Compound  Case  Method  Remark  Result
free-standing (101) slab of tetragonal (P42/nmc) Hf0.5Zr0.5O2 with 4 cation layers  orientation given in the axes of a 3.6 × 3.6 × 5.2 Å cell, Hf planes alternating with Zr planes, both faces clean  r2SCAN+rVV10  the same calculation in HSE06 missed its lab check; the k-mesh can miss a band edge  E_vac − E_VBM(bulk) on the side with the higher vacuum level 7.66 eV; ionisation energy from the bulk band edge (face with the lower vacuum level) 7.64 eV
freestanding (011)-oriented monoclinic HfO2 (P21/c) thin film with a thickness of 4 cation layers  no adsorbates  r2SCAN+rVV10  the same calculation in HSE06 missed its lab check; the k-mesh can miss a band edge  average bulk-referenced IP of the two surfaces 6.39 eV
a free-standing (010) film of 4 cation layers cut from polar orthorhombic (Pca21) ZrO2  polar axis c, with 2 × (O replaced by 2 F) on each face per 27 Å² cell  HSE06 on r2SCAN+rVV10 geometries  not checked against measurements; it may have no barrier to the lower form; only metastable; the k-mesh can miss a band edge  ionisation potential referenced to the higher of the two faces' vacuum levels 10.56 eV; ionization energy (IE) on the side with the lower vacuum energy 8.64 eV; higher-vacuum-level-side electron affinity 5.12 eV; lower-vacuum-level-side electron affinity 3.21 eV; calculated VBM–CBM gap (counting any surface states) 5.44 eV